Calculated properties

1. Mo2 S3 Se1, atomically thin sheet, -2.4% uniaxial strain along a shortest lattice vector: PBEsol resulting in-plane strain in the transverse direction 0.523 %
2. S3 Sb2, atomically thin sheet, +2% uniaxial strain in its plane, at right angles to a shortest lattice vector: PBEsol resulting in-plane strain in the transverse direction -0.271 %
3. Pt2 S2 Se4 Ti1, atomically thin sheet, +1% uniaxial strain along a shortest lattice vector: r2SCAN resulting in-plane strain in the transverse direction -0.247 %
4. S4 Sn1 Zr1, atomically thin sheet, +2% uniaxial strain in its plane, at right angles to a shortest lattice vector: PBE resulting in-plane strain in the transverse direction -0.353 %
5. SnMoSe4, sheet, +1.6% uniaxial strain in its plane, at right angles to a shortest lattice vector: PBE resulting in-plane strain in the transverse direction -0.616 %
6. Mo1 S4 W1, atomically thin sheet, +3% uniaxial strain in its plane, at right angles to a shortest lattice vector: PBEsol resulting in-plane strain in the transverse direction -0.594 %
7. Mo1 Re1 Se4, atomically thin sheet, -0.8% uniaxial strain in its plane, at right angles to a shortest lattice vector: PBE resulting in-plane strain in the transverse direction 0.180 %
8. Hf2Se3S, sheet, +0.8% uniaxial strain along a shortest lattice vector: PBEsol resulting in-plane strain in the transverse direction -0.158 %
9. F12 Mn1 Sb2, atomically thin sheet, +0.75% uniaxial strain in its plane, at right angles to a shortest lattice vector: r2SCAN resulting in-plane strain in the transverse direction -0.243 %
10. As1 P1 Se2 Te1, atomically thin sheet, +1.5% uniaxial strain in its plane, at right angles to a shortest lattice vector: PBE resulting in-plane strain in the transverse direction -0.196 %
11. Hf2 S4 Se3 Te1 Ti2, atomically thin sheet, -1.5% uniaxial strain along a shortest lattice vector: r2SCAN resulting in-plane strain in the transverse direction 0.290 %
12. Ge1 S4 Sn1, atomically thin sheet, +2% uniaxial strain in its plane, at right angles to a shortest lattice vector: PBE resulting in-plane strain in the transverse direction -0.480 %
13. S4 Sn1 Ta1, atomically thin sheet, -0.75% uniaxial strain in its plane, at right angles to a shortest lattice vector: PBEsol resulting in-plane strain in the transverse direction 0.167 %
14. S2 Se2 Ti1 Zr1, atomically thin sheet, +2% uniaxial strain along a shortest lattice vector: PBEsol resulting in-plane strain in the transverse direction -0.389 %
15. Mo2SSe3, sheet, +2% uniaxial strain in its plane, at right angles to a shortest lattice vector: PBEsol resulting in-plane strain in the transverse direction -0.406 %
16. C2 Co1 N2 S2, atomically thin sheet, +6% uniaxial strain in its plane, at right angles to a shortest lattice vector: PBE resulting in-plane strain in the transverse direction -1.139 %